DFT results

When an originally bare m-WO3(001) slab with 1.8 S atoms/nm² substituted on O sites (1.08 nm² slab cell) is calculated with r²SCAN+rVV10 (remark: from a provisional projection), the initial-state average ICOHP of the back bonds to O left unbroken, for surface W that gains 1 added S neighbors is -5.45 eV and the post-modification mean ICOHP of surviving back bonds to O at surface W bonded to 1 added S is -5.48 eV.

When a rearranged form of amorphous SiO2 with free OH, after adsorbing 1.4 HF per nm² (1.45 nm² cell) is calculated with r²SCAN+rVV10 (remark: a rebuilt layer, which a real surface needn't reach; from a provisional projection; one patch of a glass that a learned potential made), the initial-state average ICOHP of the back bonds to O left unbroken, for surface Si that gains 1 added F neighbors is -8.95 eV and the post-modification mean ICOHP of surviving back bonds to O at surface Si bonded to 1 added F is -8.96 eV.

We ran r²SCAN+rVV10 on a rearranged form of hydroxylated tetragonal SrTiO3(001), SrO-ended, with OH that bridge two Sr and lattice OH, after adsorbing 1.7 HF per nm² (1.21 nm² cell) (remark: from a provisional projection) and found that its initial-state average ICOHP of the back bonds to O left unbroken, for surface Sr that gains 1 added F neighbors is -0.78 eV and its post-modification mean ICOHP of surviving back bonds to O at surface Sr bonded to 1 added F is -0.67 eV.

We ran r²SCAN+rVV10 on the (111) surface of cubic bixbyite Y2O3, initially clean, after substitution of 2 Br for each of 1.5 O atoms per nm² (1.94 nm² slab cell) (remark: from a provisional projection) and found that its initial-state average ICOHP of the back bonds to O left unbroken, for surface Y that gains 1 added Br neighbors is -3.77 eV and its post-modification mean ICOHP of surviving back bonds to O at surface Y bonded to 1 added Br is -3.71 eV.

We ran r²SCAN+rVV10 on HBr/SnO2(110) (rutile, 7.0 molecules nm⁻² adsorbed on the clean surface) (1.29 nm² slab cell) (remark: a rebuilt layer, which a real surface needn't reach; from a provisional projection; sensitive to the slab's thickness) and found that its initial-state average ICOHP of the back bonds to O left unbroken, for surface Sn that gains 1 added Br neighbors is -4.54 eV and its post-modification mean ICOHP of surviving back bonds to O at surface Sn bonded to 1 added Br is -4.66 eV.